First-principles data

compound; space group; functional; remark; energy relative to the composition-weighted average of SrAl4 and SrGa4 in their I4/mmm forms [meV atom⁻¹]
Ga3AlSr; I-4m2; rev-vdW-DF2; doubtful: it includes the strain energy of another functional's geometry; -12.13